Q: What does rev-vdW-DF2 give for atomic Cl adsorbed on Si-terminated NbSi2(10-12) precovered with 5.2 Cl per nm² (1.53 nm² cell)?
A: The shortest bond from adsorbate Cl to surface Si is 2.11 Å.

Task: estimate the rev-vdW-DF2 result for WCl6_ad on the Si-terminated (112) facet of tetragonal WSi2 in the presence of 14.5 preadsorbed silicon atoms per nm² (slab cell with a surface area of 1.24 nm²) (remark: the layer rearranges into a lower form than its reference; an adsorbed state may be short-lived; the search may have missed a lower arrangement of the layer).
Answer: shortest bond from adsorbate Cl to surface Si 2.20 Å and longest W-Cl bond length within the adsorbate 2.65 Å

Task: estimate the rev-vdW-DF2 result for atomic Cl adsorbed on Si-terminated Mo3Si(110) precovered with 8.9 Si per nm² (1.35 nm² cell).
Answer: shortest bond from adsorbate Cl to surface Si 2.09 Å